Calculated properties

PBEsol ΔSCF on r2SCAN+rVV10 geometries run on bare Co(0001) slab, Pt atom (bonded to 7 C) of intact adsorbed Pt(MeCp)Me3, θ = 1.19 nm⁻² (remark: not checked against measurements; at best metastable, as a reacted form is lower; a charge-transfer final state, so the main line may lie higher; less sure for a transition metal in a compound) finished: core-level Pt 4f7/2 binding-energy shift (relative to Pt bonded to 8 C in gaseous Pt(MeCp)Me3, after adding the adsorbate-free surface's work function) = -0.51 eV